Task: estimate the DFT (PBEsol) result for an aluminum interstitial in InP (in the q = +3 charge state).
Answer: diagonal element of the isotropic on-site force-constant matrix of Al 7.4 eV/Å²

Task: estimate the HSE06 hybrid DFT result for aluminum substituting for indium in c-In2O3 (In(S6) site, q = 0).
Answer: smallest eigenvalue of the on-site force-constant matrix of Al 10.5 eV/Å², intermediate principal value of the onsite force-constant tensor Φii of the aluminum atom 13.2 eV/Å² and on-site spring constant k_max of aluminum in the direction of greatest stiffness 13.2 eV/Å²